Simulation summary

Q: What does HSE06 ΔSCF on r2SCAN+rVV10 geometries give for a surface In atom (bonded to 4 O, and to Cl of the adsorbate; 1.4 Å below the adsorbate-free surface's top heavy atom) beside intact adsorbed InCl3 on amorphous InGaZnO4 with 6.9 OH per nm² (coverage 0.86 per nm²) (remark: its lab check passed, but had no case like this; one small patch, and a learned potential made the glass; the surface is metastable, as it has a lower form; partly dissociated, with a bond stretched by over 18%; a bond of the surface opens)?
A: The core-level In 3d5/2 binding-energy shift (relative to the substrate's own line) is 0.80 eV.